Computed values

We ran PBEsol on r²SCAN geometries on the recoil ejection of H from the surface of pristine Si(100) in the p(2×2) buckled-dimer reconstruction after an uptake of 1.7 HF nm⁻² (H recoil perpendicular to and away from the surface, site 0.07 Å below the outermost atom, 1 H–Si surface bond, cell area 1.18 nm², 0 K) (remark: the same calculation in r2SCAN missed its lab check on differences between elements' cohesive energies) and found that its unrelaxed binding energy of H (cost of removal as a neutral atom, all atoms fixed) is 3.47 eV. We ran PBE0-D3(BJ)/SMD//B3LYP-D4 on the reaction between H2SO4 and Ge(OH)3(OSiH3) in aqueous solution giving S(O)2(OH)(OGe(OH)3) and SiH3(OH) (1 M in pure H2O, no dissociation, no explicit solvent waters) (remark: checked against only a few measurements) and found that its reaction free energy at 25 °C is 5.9 kJ/mol. When the reaction [CH3O3S]* + MoO2Cl2 → Cl* + [CH3O3S]MoO2Cl at a full inhibitor layer of methanesulfonic acid (bound by MeSO3H + NH2* → CH3SO3* + NH3; 3.4 per nm²), less one molecule per cell, on NH2/NH-terminated amorphous Si3N4 (4.3 NH2/nm², 4.3 NH/nm²) (1.16 nm² of surface per supercell) is calculated with r²SCAN+rVV10 (remark: not checked against measurements; its edge-sharing tetrahedra may be unusually reactive; one patch of a glass that a learned potential made; the slab has a lower form), the ΔETS (vs. separated reactants) is 1.38 eV, the activation energy from the adsorbed state is 2.42 eV, the energy of the adsorbed products relative to the separated reactants is -0.24 eV and the overall energy change of reaction from isolated reactants to isolated products is 0.87 eV. When the V_O defect in m-hafnia (O site, CN = 4 (Hf), d_avg = 2.20 Å, M = 0 μB (q = 0), 1 μB (q = -1)) is calculated with DD-r²SCAN (remark: such barriers missed their lab check, and real ones can be far lower), the classical barrier for electron capture at charge state 0 (configuration-coordinate diagram) is 0.00 eV and the ΔEb for e⁻ capture (Marcus), initial charge state 0 is 0.00 eV. When the reaction C2H5* → CH3CH* + H* on Al/Ni-terminated NiAl(110) is calculated with RPBE//rev-vdW-DF2, the forward activation barrier from the adsorbed reactant is 1.00 eV. We ran r²SCAN ΔSCF on r²SCAN+rVV10 geometries on a surface Si atom (bonded to 3 O, and to C of the adsorbate; 1.0 Å below the adsorbate-free surface's top heavy atom) beside reacted CH2 (turned into CH3O (with OH from the slab, on Si)) on SiO2(0001) (α-quartz, 9.7 geminal silanols/nm²) (adsorbed at a surface density of 0.70 × 10¹⁴ per cm²) (remark: its lab check passed, but had no case like this; other products may be lower) and found that its Si 2p3/2 XPS peak position on a binding-energy scale zeroed at the adsorbate-free surface's vacuum level and calibrated with one measured line is 108.05 eV, its ΔEB(Si 2p3/2) relative to the substrate line is -0.64 eV, its initial-state contribution to the Si 2p3/2 core-level shift relative to the substrate peak is -0.58 eV and its core-hole screening contribution to the Si 2p3/2 BE shift relative to the substrate signal is -0.06 eV. When GaCl3 on amorphous InGaZnO4 with 6.9 OH/nm² (intact molecule, surface coverage 0.86 nm^-2) is calculated with r²SCAN+rVV10 (remark: one small patch, and a learned potential made the glass; the surface is metastable, as it has a lower form; at best metastable, as a reacted form is lower in r2SCAN+rVV10), the adsorbate net charge from Bader analysis is -0.10 e and the vacuum energy level shift on adsorption is 0.63 eV. When the nearest metal to an H on metal at interstitial H (charge -1) in amorphous In-Ga-Zn oxide (In:Ga:Zn = 4:2:3) is calculated with HSE06 ΔSCF on r²SCAN geometries (remark: not checked against measurements; a learned potential made the glass; without the cell's charged background, about 0.2 eV higher per unit of positive charge; some sites include a lasting rearrangement of the glass; most sites probably have a lower form), the ΔEB(In 3d) relative to the In average in the defect-free film (mean of 14 sites where the atom is In) is -0.08 eV, the In 3d binding energy minus its mean value in the defect-free film (minimum over 14 In sites) is -0.46 eV, the In 3d core-level shift (CLS) from the mean In 3d BE of the defect-free film, maximum across the 14 sites that are In is 0.26 eV, the In 3d core-level shift (CLS) from the mean In 3d binding energy of the defect-free film, averaged over the 6 sites with 4 O and 1 H nearest neighbours is -0.08 eV, the In 3d core-level shift (CLS) from the mean In 3d binding energy of the defect-free film, averaged over the 8 sites with 5 O and 1 H nearest neighbours is -0.09 eV and the ΔEB(Zn 2p) relative to the Zn average in the defect-free film (mean of 7 sites where the atom is Zn) is -0.06 eV. When a surface O atom (bonded to 3 Al; 3.3 Å below the adsorbate-free surface's top heavy atom) beside intact adsorbed AlMe2(OiPr) on am-Al2O3 with a surface OH concentration of 7.2 per nm² (adsorbed at a surface density of 0.90 × 10¹⁴ per cm²) is calculated with HSE06 ΔSCF on r²SCAN+rVV10 geometries (remark: its lab check passed, but had no case like this; one small patch, and a learned potential made the glass; the surface is metastable, as it has a lower form; a bond of the surface opens), the O 1s XPS peak position on a binding-energy scale zeroed at the adsorbate-free surface's vacuum level and calibrated with one measured line is 536.79 eV and the ΔEB(O 1s) relative to the substrate line is 0.80 eV. When CF3 on the (111) surface of iridium is calculated with optB88-vdW//rev-vdW-DF2 (remark: the same calculation in rev-vdW-DF2 missed its lab check), the formation energy relative to HF(g), CH4(g) and H2(g) is 1.85 eV. We ran r²SCAN+rVV10//rev-vdW-DF2 on O2* → 2 O* on N/Ti-terminated TiN(100) (remark: not checked against measurements) and found that its reaction energy for separately adsorbed reactants and products is -3.39 eV. We ran r²SCAN+rVV10//rev-vdW-DF2 on the Mo(110) slab with adsorbed Al(acac)(CH3)2 (acac: acetylacetonate) (remark: the same calculation in rev-vdW-DF2 missed its lab check; some starts fell apart, so it may be short-lived) and found that its energy of adsorption (negative = exothermic) is -3.40 eV and its formation energy relative to Al(s), CH4(g), H2O(g) and H2(g) is 1.97 eV. We ran transition-state theory on optB88-vdW//r²SCAN+rVV10 (no better than guessing on published processes) on the initial uptake of methoxo(methyl)bis(methylcyclopentadienyl)hafnium after the inhibitor (dimethylamino)trimethylsilane (100 Pa; a layer with a one-molecule gap in each cell wherever it stays) on clean Cu(111) compared with amorphous SiO2 with an OH density of 4.1 nm⁻² (precursor partial pressure 10 Pa) (remark: r2SCAN+rVV10 missed its lab check on sticking probabilities; first steps on ideal surfaces, not a film's selectivity; one patch of a glass that a learned potential made; the limits are for a further step that takes 1 s or no time; the reference surface relaxed to a lower form; the slab has a lower form; this approach missed its lab check on selectivity; uptake on Cu(111) may be too high; uptake on SiO2 may be too high) and found that its lower limit of log_10[R_uptake(Cu(111))/R_uptake(SiO2)] at 150 °C is -5.2, its lower limit of log_10[R_uptake(Cu(111))/R_uptake(SiO2)] at 250 °C is -4.8, its upper limit of log10(R_Cu(111)/R_SiO2) for uptake at 150 °C is 3.0 and its upper limit of log10(R_Cu(111)/R_SiO2) for uptake at 250 °C is 1.8. We ran RPBE on cadmium telluride (F-43m) (sheared along [11-2] on (111), cell otherwise free to relax) (remark: not checked against measurements; another distortion may set in much earlier) and found that its engineering shear strain at peak shear stress is 56 %. We ran PBEsol on the Σ7 (0001) twist grain boundary in hcp Ru (remark: the same calculation in r2SCAN missed its lab check) and found that its EGB is 1.212 J/m^2. We ran ωB97M-V/SMD//B3LYP-D4 on the intermediate in the aqueous cleavage of the Si-C bond of Si(OH)3-CH3 (a cluster model of a low-k organosilicate) by water (helped by NH3) (3 further explicit waters, etchant at 1 mol/L, associative path; at this point: adduct) and found that its Wiberg bond order (WBO) of the silicon–carbon bond to the leaving group is 0.76, its IAO charge on the central Si atom is 1.77 e and its IAO charge q(C) of the leaving atom is -0.92 e. We ran HSE06 on wurtzite AlN with 33.3% Ca and 16.7% Ta on the cation sublattice (relaxed lattice parameters and positions (zero stress), one Al24Ca16Ta8N48 SQS, no configurational averaging) (remark: not checked against measurements) and found that its lattice parameter a is 3.427 angstrom and its lattice constant c is 5.128 angstrom. We ran CCSD(T)//PBE0-D3(BJ) on the gas-phase reaction CH3CCN(CH3)CH3 → CH3N(CH3)CCCH2 + H (remark: not checked against measurements) and found that its ΔHr(T = 298 K) is 369.0 kJ/mol. When a (132) slab of rhodium metal (Fm-3m) (unreconstructed (111) vicinal) is calculated with PBEsol (remark: not checked against measurements), the workfunction is 4.8 eV. Experimentally, Rh (Fm-3m) has a work function of 4.98 eV (thermionic emission). When cyclo[CH(SiI2)CHCHCHCH]* → Cp(ads) + SiI2* on the Si-terminated (111) surface of NiSi2 is calculated with harmonic transition-state theory on rev-vdW-DF2 (remark: this method missed its lab check on barriers; a reactant or product has no intact minimum), the log₁₀ of the forward rate constant kf (s⁻¹) at 200 °C is 0.0, the log₁₀ of the forward rate constant kf (s⁻¹) at 300 °C is 2.3 and the log₁₀ of the forward rate constant kf (s⁻¹) at 400 °C is 4.0. When the reaction C3H8(g) → CH(CH3)2* + H* (dissociative adsorption; CH(CH3)2 goes to the Si atom and H to the C atom) at an atom of a step's edge and a top atom bonded to it (bare C and bare Si) on otherwise H-terminated 4H-SiC(0001) with bilayer steps (slab model with a 2.62 nm² lateral cell) is calculated with r²SCAN+rVV10, the C-Si internuclear distance across the new bond in the optimized product structure is 1.91 angstrom and the H-C internuclear distance across the new bond in the optimized product structure is 1.10 angstrom. When one Ne atom on free-standing monolayer 1H-WS2 with two S vacancies, one in each face and as close as they can be is calculated with r²SCAN+rVV10 (remark: bonds of the sheet break open; new bonds form within the sheet), the zero-point vibrational energy (ZPVE) correction at the penetration transition state, referenced to the free gas is 0.030 eV. When a Ga atom (bonded to 5 O; to 4 O without the defect; 2.86 Å from the defect) at interstitial H (charge -1; as a hydroxyl; nearest metals In at 2.6 Å, In at 2.6 Å, In at 2.7 Å, Ga at 2.8 Å and Ga at 2.9 Å) in amorphous In-Ga oxide (In:Ga = 3:1) is calculated with LAK on r²SCAN geometries (remark: such values missed their lab check; a learned potential made the glass; it may ionize in a larger cell; metals trap two of the electrons, and in HSE06 such forms are almost never as stable as charge +1), the ⁷¹Ga quadrupolar coupling constant C_Q is -13.9 MHz. We ran r²SCAN (VASP) on In_Ge at the (111) extrinsic stacking fault in germanium (Fd-3m) (charge state -1, relative to its bulk site) (remark: not checked against measurements) and found that its segregation energy in a cubic-stacked layer 1.2 Å from the fault centre is 0.004 eV, its site energy at 2.0 Å from the fault center (hexagonal stacking) is -0.022 eV, its site energy at 4.5 Å from the fault center (hexagonal stacking) is -0.026 eV, its segregation energy in a cubic-stacked layer 5.3 Å from the fault centre is -0.003 eV and its segregation energy in a cubic-stacked layer 8.6 Å from the fault centre is 0.004 eV. When Ga-doped polar orthorhombic ZrO2 (Pca2₁) with Ga on 6.25% of cation sites and charge-compensating vacancies on 1.56% of O sites (Zr30Ga2O63 SQS (one configuration), (111) film, in-plane strain +2% biaxial, single domain, long axis labelled 1, polarization axis labelled 3 with its sense taken from the fluorite parent) is calculated with r2SCAN (remark: not checked against measurements; the polar phase is strongly distorted), the piezoelectric strain coefficient d33,f of a clamped thin film, normal to the film plane is 3.33 pm/V. When the gas-phase reaction e + CH2FCF3 → CH2F⁺ + CF3 + 2e (parent molecule: 1,1,1,2-tetrafluoroethane) is calculated with B2GP-PLYP-D3(BJ)//ωB97X-D3(BJ) (remark: this method's mean absolute error is over its lab check's limit), the thermodynamic energy threshold E_thr at 0 K is 13.05 eV. When the gas-phase dissociation MoEtCl → MoCl + C2H5 is calculated with r²SCAN-D4//ωB97X-D3(BJ) (remark: not checked against measurements), the bond dissociation energy at 0 K is 2.37 eV. When bis(ethylcyclopentadienyl)ruthenium adsorbed on a full inhibitor layer of acetylacetone (enol) (bound by Hacac + OH* → C5H7O2* + H2O; 3.1 per nm²) on amorphous Ta2O5 film surface with an areal OH density of 4.7/nm² (1.27 nm² of surface per supercell) is calculated with r²SCAN+rVV10 (remark: not checked against measurements; crowded by its periodic images; one patch of a glass that a learned potential made; the slab has a lower form), the molecular adsorption energy, E(surface + molecule) − E(surface) − E(molecule) is -0.91 eV. We ran PBE0-D3(BJ)//ωB97X-D3(BJ) on gaseous AlMe2(OH) (name: hydroxodimethylaluminium) (remark: not checked against measurements) and found that its VIE is 9.70 eV and its IP_ad is 9.03 eV. We ran r²SCAN-D4//ωB97X-D3(BJ) on the gas-phase dissociative ionization e⁻ + ZrH(NHMe)3 → Zr(NHMe)3 + H⁺ + 2 e⁻ (remark: not checked against measurements) and found that its thermodynamic energy threshold E_thr at 0 K is 16.66 eV. We ran r2SCAN on Ir on Al's site in wurtzite AlN (P63mc) and found that its net atomic charge of Ir from Bader analysis, defect charge state +2 is 1.31 e, its net atomic charge of Ir from Bader analysis, defect charge state +1 is 1.08 e, its net atomic charge of Ir from Bader analysis, defect charge state 0 is 0.80 e, its net atomic charge of Ir from Bader analysis, defect charge state -1 is 0.47 e, its net atomic charge of Ir from Bader analysis, defect charge state -2 is -0.03 e and its net atomic charge of Ir from Bader analysis, defect charge state -3 is -0.60 e. We ran HSE06 on interstitial H near the interface of nitrided SiO2 on the polar faces of 4H-SiC (1.2 Å into the amorphous SiO2 from interface 2, the C face, (000-1), of 4H-SiC against nitrided SiO2, bonded to 1 N at charge +1, bonded to 1 O at charge -1) (remark: one site in one model; its depth differs with its charge) and found that its net spin moment of the cell at charge +1 is 0.00 μ_B, its shortest bond length of the H atom, to N, charge state +1 is 1.027 angstrom and its Q(H) from IAO analysis, charge state +1 is 0.33 e.